Calculations on the V(Fe) (q = 0) defect in monoclinic Fe1 Hf6 Ni1 (space group C2/m) (periodic cell with 32 atoms) with DFT-r2SCAN yield a mean radial displacement of the defect's first coordination shell (positive outward) of -0.022 Å and a greatest distance moved by any host atom of 0.085 Å.
Calculations on monoclinic strontium iron niobate (space group P2_1/c) with HISS (remark: not the ground state) yield a CBM effective mass of 0.69 m0.
With DFT-PBEsol, we obtain for hexagonal Fe1 Nb2 V3 (space group P6_3/mmc) (remark: without LO-TO splitting) a highest phonon wavenumber at q = 0 (without LO–TO splitting) of 406 cm⁻¹.
Calculations on the P(S) defect (1-fold site) in tetragonal Bi2 O1 S2 (space group P4/nmm) (25% P doping) with r2SCAN+D3(BJ) yield a calculated gap between the highest occupied and lowest unoccupied levels of 0.000 eV.
Calculations on the As(i) (q = 0) defect in monoclinic ferric arsenate (space group C2) (periodic cell with 24 atoms) with DD-RSH-CAM (remark: doubtful) yield a calculated largest gap near EF of 3.838 eV.
With HISS, we obtain for monoclinic K2 Li2 S4 Th1 (space group C2/m) (remark: doubtful) a CBM effective mass of 0.76 m0.
Calculations on a neutral H interstitial in ZnSnO3 (space group R32) (40-atom cell, from the pure elements) with DFT (LDA) (remark: doubtful: it includes the strain energy of another functional's geometry) yield a defect formation energy of 0.39 eV.
With DFT (LDA), we obtain for the (110) surface of tetragonal Co1 Ge2 Ir1 (space group P4/mmm) (slab thickness = 6.2 Å) (remark: doubtful) a vacuum work function of 4.99 eV.
Calculations on tetragonal Pd2 Ta1 Zn1 (space group P4/mmm) with DFT (LDA) yield a density of states within about 0.2 eV of the Fermi energy of 0.485 states/eV per atom and an average Fermi velocity of 5.226 10⁵ m/s.
With HISS, we obtain for the (101) surface of tetragonal Te1 Ti2 (space group I4/mmm) (slab thickness = 13.0 Å) (remark: doubtful: it includes the strain energy of another functional's geometry) a surface energy γ of 1.51 J/m2.
With DFT-r2SCAN, we obtain for rhombohedral Ir1 Pd2 Sn4 (space group R-3m) a lattice constant a of 4.211 Å, a cell parameter along the c axis of 28.67 Å, a density ρ of 9.953 g/cm3, an average nearest-neighbor distance of 2.688 Å and a smallest interatomic separation of 2.664 Å.
Calculations on the V(H) (q = 0) defect in a sheet of Cl1 H1 Lu1 (24 atoms per supercell, pure elements as reference) with DFT-HSE06 (remark: doubtful: it includes the strain energy of another functional's geometry) yield a defect formation energy of 0.69 eV.